{"formula": "MFM capacitor at 0 V (ferroelectric: Pca21 Hf0.5Zr0.5O2 (111), both electrodes: Pt (111))", "case": "6 cation planes thick, ordered alloy, fcc Pt strained to fit the film, abrupt single-domain model, polarization counted from cubic fluorite, with 1/2 O removed for each outermost cation at its top interface, polarized away from the top interface, at the interface that the polarization points away from", "xc": "r²SCAN+rVV10", "remark": "not checked against measurements", "areal density of contacts from the film's Zr to the electrode's Pt [per nm²]": 15.5, "shortest length of contacts from the film's Zr to the electrode's Pt [Å]": 2.78, "mean length of contacts from the film's Zr to the electrode's Pt [Å]": 3.25}